First-principles data

At the RPBE on rescaled PBEsol geometries level, a free-standing 0.69 nm thick (100) film of Co [Fm-3m] (4 atomic layers) (remark: a lower magnetic state may have been missed) shows a maximum atomic magnetic moment of 1.86 μB, a min. on-site moment μ_min (negative if antiparallel to μ_max) of 1.69 μB and a summed site magnetic moments Σm_i per 4-atom cell of 7.10 μB.
At the PBEsol on rescaled r2SCAN geometries level, a free-standing 1.1 nm thick (111) film of Rh [Fm-3m] (5 atomic layers, with 8 H atoms/nm² adsorbed in an ordered layer on the top face) (remark: functionals differ widely on its moments) shows a maximum atomic magnetic moment of 0.00 μB.
At the PBEsol on rescaled r2SCAN geometries level, a free-standing 1.75 nm thick (100) film of CoSi [P213] (32 atomic layers, both faces Co/Si-terminated and cut 0.87 Å above the next Co/Si layer) (remark: functionals differ widely on its moments) shows a maximum atomic magnetic moment of 0.00 μB.